Computed values

Crystal; Space group; Theory; Result
Fe2Sn(PO4)3; R-3c; r2SCAN+U shifted to the HSE06 gap; "calculated onset above band gap 0.70 eV; onset of direct absorption at 10 per μm 1.95 eV; direct absorption at 589 nm 18 per μm; efficiency of an ideal solar cell 0.5 μm thick by direct absorption 10.1 %"
Au4InSb; Cm; r²SCAN; "elastic constant (C44) 6.2 GPa; elastic constant (C55) 6.3 GPa; elastic constant (C66) 5.3 GPa; elastic constant (C15) 3.0 GPa; elastic constant (C25) 0.0 GPa; elastic constant (C35) -9.8 GPa"
C14H9ClF2O2S; P-1; r2SCAN+rVV10; distance to the next valence band 0.07 eV
AgSeO3; C2/m; r2SCAN+rVV10 shifted to the HSE06 gap; "calculated onset above band gap 0.00 eV; onset of direct absorption at 10 per μm 1.66 eV; direct absorption at 589 nm 30 per μm; efficiency of an ideal solar cell 0.5 μm thick by direct absorption 27.0 %"
ScCrPt4Ga2; P4/mmm; r²SCAN; "mean Bader basin volume (Sc) 9.2 Å³; mean Bader basin volume (Cr) 10.1 Å³; mean Bader basin volume (Pt) 19.5 Å³; mean Bader basin volume (Ga) 12.1 Å³"
CrMnPd4Ga2; P4/mmm; r²SCAN; "unscreened plasma energy of free electrons 4.28 eV; least unscreened plasma energy over polarisations 4.10 eV; lowest plasmon 11.88 eV; plasmonic quality −ε1/ε2 at 633 nm 0.01; sunlight absorbed by an opaque piece 42 %; daylight through a 10 nm film 22 %"
hexagonal GaS; -; r2SCAN + spin-orbit coupling; "valence spin splitting 0.00 meV; valence spin splitting coefficient α 0.00 eV Å; conduction spin splitting 0.00 meV; conduction spin splitting coefficient α 0.00 eV Å"
double perovskite Y2CoMnO6; -; r2SCAN+U; "mean spins with what they induce (Co) 3 μB; mean spins with what they induce (Mn) 3 μB"
CaYMgZn; P4mm; r²SCAN; "unscreened plasma energy of free electrons 3.90 eV; least unscreened plasma energy over polarisations 3.80 eV; lowest plasmon 11.56 eV; plasmonic quality −ε1/ε2 at 633 nm 0.33; sunlight absorbed by an opaque piece 40 %; daylight through a 10 nm film 35 %"
Ti3TaC4; Cmmm; r²SCAN; resistivity times mean free path along worst axis 12.7 ×10⁻¹⁶ Ω m²
PdPtSb; P4/nmm; r²SCAN; "reflectance (450 nm) 43 %; reflectance (550 nm) 52 %; reflectance (633 nm) 57 %; reflectance (650 nm) 58 %"
Sc5Ni4Ge4Si2; Immm; r²SCAN; "nearest neighbours (Ni–Si) 2.32 Å; nearest neighbours (Ni–Ge) 2.36 Å; nearest neighbours (Sc–Si) 2.66 Å; nearest neighbours (Sc–Ge) 2.67 Å"